At the BLYP level, tetragonal silver gallium sulfide (remark: the highest of several in any direction) shows an ω_LO(Γ) of 340 cm⁻¹.

At the B3LYP level, pyrophanite (manganese titanate) (remark: the highest of several in any direction) shows an ω_LO(Γ) of 749 cm⁻¹.

According to HSE06, K2CrO4 (Pnma) (remark: the highest of several in any direction) has an ω_LO(Γ) of 1020 cm⁻¹.

At the HSE06 level, 1T-platinum disulfide (remark: it relaxed far from the starting structure; the highest of several in any direction) shows an ω_LO(Γ) of 350 cm⁻¹.

According to PBE+U, Ag2WO4 (Pnn2) (remark: the highest of several in any direction) has an ω_LO(Γ) of 861 cm⁻¹.

According to revPBE+D3, orthorhombic KNb₃O₈ (potassium triniobate) (Cmcm) (remark: the highest of several in any direction) has an ω_LO(Γ) of 980 cm⁻¹.

According to r²SCAN+D3, monoclinic KPb₂Cl₅ (potassium lead chloride) (P2₁/c) (remark: it relaxed far from the starting structure; the highest of several in any direction) has an ω_LO(Γ) of 231 cm⁻¹.

At the PBE0 level, scheelite-type strontium molybdate (I4₁/a) (remark: the highest of several in any direction) shows an ω_LO(Γ) of 943 cm⁻¹.

At the BLYP level, spinel zinc manganite (remark: the highest of several in any direction) shows an ω_LO(Γ) of 651 cm⁻¹.

According to PBEsol+U, on the crystal relaxed again in that, rhombohedral CuCrO₂ (cuprous chromite) (R3̄m) (remark: the highest of several in any direction) has an ω_LO(Γ) of 755 cm⁻¹.

According to PBE, 2H-tungsten diselenide (P6₃/mmc) (remark: the highest of several in any direction) has an ω_LO(Γ) of 299 cm⁻¹.

At the RPBE level, rock salt lanthanum monosulfide (Fm3̄m) (remark: the same as its TO mode, since it is a metal in this method) shows an ω_LO(Γ) of 241 cm⁻¹.

According to PBE, wurtzite aluminum nitride (P6₃mc) (remark: the highest of several in any direction) has an ω_LO(Γ) of 882 cm⁻¹. Measurements on it find a zone-centre LO phonon of 888 cm⁻¹ (wurtzite, 298 K, A1, Raman scattering).

According to PBEsol, cadmoselite (cadmium selenide) (remark: the highest of several in any direction) has an ω_LO(Γ) of 199 cm⁻¹. Experimentally, it has a zone-centre LO phonon of 218 cm⁻¹ (hexagonal, infrared lattice spectra).

According to revPBE+D3, calcite-type iron borate (remark: D3 may have made this false; the highest of several in any direction) has an ω_LO(Γ) of 1261 cm⁻¹.

At the optB86b-vdW level, rock salt ytterbium telluride (remark: the same as its TO mode, since it is a metal in this method) shows an ω_LO(Γ) of 121 cm⁻¹. As measured, it has a zone-centre LO phonon of 145 cm⁻¹ (IR).